Simulation summary

We ran PBE on the (11-20) surface of InAlSbAs (P3m1) (10.9 Å film) and found that its IP is 4.96 eV.
When WMoO4 (Cm) is calculated with HSE06, the theoretical lowest direct band-gap energy E_dir is 2.201 eV.
We ran r²SCAN on Mo2CoS4 (C2/m) (remark: doubtful: it includes the strain energy of another functional's geometry) and found that its heat of formation is -0.74 eV/atom.
When ordered Hf₀.₅Ti₀.₅NCl (P2₁/m) is calculated with vdW-DF-cx, the theoretical E_gap is 1.08 eV.
We ran PBEsol on the Zn₂SrSb₂ (112̄0) surface (P3̄m1) (slab thickness = 9.1 Å) and found that its IP is 3.87 eV.
When SiC (Pm) is calculated with r²SCAN, the average DOS within approximately ±0.4 eV of the Fermi level is 0.102 states/eV per atom.
When the In₂BAs₃ (112̄0) surface (P3m1) (slab thickness = 8.1 Å) is calculated with PBE, the IP is 4.74 eV.
When AlGa₂Zn₆BN₈ (P1) is calculated with PBE+D3(BJ), the theoretical E_gap is 0.87 eV.